First-principles data

## Mg3PdZn2 (#123)
PET-MAD-S 1.6 (machine-learned potential) results
remark: without LO-TO splitting
highest optical phonon frequency at Γ: 289 cm-1

## La3Sn2Ga (#164)
PET-MAD-S 1.6 (machine-learned potential) results
remark: without LO-TO splitting
highest optical phonon frequency at Γ: 128 cm-1

## Sn2SiC (#156), +1% uniaxial strain along [0001]
DFT (PBEsol) results
remark: without LO-TO splitting
highest optical phonon frequency at Γ: 525 cm-1

## Ru2Pt3Ag (#123)
hybrid DFT (HSE06) results
remark: without LO-TO splitting
highest optical phonon frequency at Γ: 227 cm-1